With r2SCAN, we obtain for rhombohedral Sr4MgSe5 [R-3m] a volume per atom of 28.6 A^3/atom.
Calculations on L10 NiFe ([001], [100] shear strain component = +3.6%) with MS1 yield a total magnetic moment per atom of 1.71 μB/atom. Experimentally, unstrained Fe0.5Ni0.5 (alloy, Fm-3m) has a saturation moment per atom of 1.56 μB (single crystal, 300 K, disordered, volume magnetization).
Calculations on monoclinic SnPbGe3Si3 [Pm] (+0.8% isotropic strain within the (001) plane) with PBEsol yield an E(ε) − E(0) of 1.227 meV atom⁻¹ and an average in-plane stress (σxx + σyy)/2 (tensile > 0) of 0.901 GPa.
Calculations on orthorhombic TaTi2W2Mo [Amm2] with r2SCAN yield an E_form of -0.04 eV per atom.
With LDA, we obtain for trigonal NaGeP [P3m1] an electron effective mass m* of 0.24 m_e.
Calculations on rhombohedral LaFeO3 (+2.4% isotropic strain within the (0001) plane) with MACE-MPA-0 (machine-learned potential) yield an E(ε) − E(0) of 15.11 meV atom⁻¹ and an average in-plane stress (σxx + σyy)/2 (tensile > 0) of 7.754 GPa.
With PBEsol, we obtain for rhombohedral Y3Sc2Ga2N7 [R-3m] (remark: without LO-TO splitting) a maximum zone-center phonon frequency (no LO-TO splitting) of 616 cm-1.
Calculations on monoclinic K2Na2GeO4 [C2/m] with HSE06 yield a lowest optical-branch frequency at the BZ center (negative for an imaginary mode) of -192.1 cm-1.
Calculations on Si2Ge3 [Imma] with LDA yield an E_form of 0.02 eV per atom.
Calculations on YScSe2 [R-3m] with PBEsol (remark: without LO-TO splitting) yield a maximum zone-center phonon frequency (no LO-TO splitting) of 231 cm-1.
Calculations on hexagonal ZrTi2N3 [P-6m2] with PBEsol yield a stiffness matrix element C33 of 605.3 GPa, a stiffness matrix element C44 of 93.25 GPa, a VRH Poisson's ratio of 0.276, a longitudinal sound velocity vl (polycrystalline) of 8.704 km s⁻¹, a shear sound speed (polycrystalline) of 4.841 km s⁻¹ and a θD from the mean sound velocity of 741.7 K.
With MACE-MPA-0 (machine-learned potential), we obtain for SrRhGa [P4/nmm] (+1.5% biaxial strain in the (001) plane) a volume per atom of 25.0 A^3/atom.
With rigid-ion Morse (force field), we obtain for cubic Ba3GeO5 [P-43m] a Hill shear modulus of 25.37 GPa, a Young's modulus (Voigt–Reuss–Hill average) of 66.28 GPa, a stiffness matrix element C11 of 78.56 GPa, a stiffness matrix element C12 of 46.26 GPa, a stiffness matrix element C44 of 34.34 GPa and a VRH Poisson's ratio of 0.306.
With PBEsol, we obtain for cubic Sn3InO [Pm-3m] (+2% isotropic strain within the (001) plane) (remark: without LO-TO splitting) a maximum zone-center phonon frequency (no LO-TO splitting) of 89 cm-1.
With GFN1-xTB (tight binding), we obtain for orthorhombic Ga3AlPAs3 [Pmm2] (uniaxially strained by +0.75% along [010]) a volume per atom of 23.2 A^3/atom.
With PET-OMAD-S (machine-learned potential), we obtain for GaAl2PSb2 [P3m1] (+2.4% biaxial strain in the (0001) plane) a volume per atom of 26.9 A^3/atom.
With HSE06, we obtain for hexagonal ZrCuIn [P63mc] an E_form of -0.30 eV per atom.
With GFN1-xTB (tight binding), we obtain for trigonal Ti3SSe5 [P3m1] (remark: doubtful: it relaxed to a cell whose proportions differ from the given one's by over 8%) a DOS near EF (about ±0.2 eV) of 2.089 states/eV per atom.
Calculations on monoclinic GaAl5N5As [Cm] with PET-OMAD-S (machine-learned potential) yield a θD from the mean sound velocity of 674.2 K.
Calculations on trigonal Be3Zn3SeTe5 [P3m1] with r2SCAN yield a lowest optical-branch frequency at the BZ center (negative for an imaginary mode) of 31.59 cm-1, a lattice thermal conductivity at 300 K, averaged over x, y and z of 13.56 W m⁻¹ K⁻¹, a lattice thermal conductivity κ⊥ (normal to c) at 300 K of 15.93 W m⁻¹ K⁻¹ and a κl,avg (300 K, no isotope scattering) of 14.41 W m⁻¹ K⁻¹.
With r2SCAN+D3(BJ), we obtain for trigonal K4SeSO6 [P3m1] (-3% isotropic strain within the (0001) plane) an E(ε) − E(0) of 6.988 meV atom⁻¹ and an average in-plane stress (σxx + σyy)/2 (tensile > 0) of -2.107 GPa.
With PET-MAD-S 1.6 (machine-learned potential), we obtain for hexagonal Co3Si [P63/mmc] (ε = +2.4% along [0001], all other strain components zero) an E(ε) − E(0) of 7.985 meV atom⁻¹ and a uniaxial stress (tension positive) of 10.33 GPa.
With PBEsol, we obtain for In3Ga2Sb3Te3 [Pmm2] a volume per atom of 33.3 A^3/atom.
With HSE06, we obtain for FrAlO2 [Fd-3m] a θD from the mean sound velocity of 357.4 K.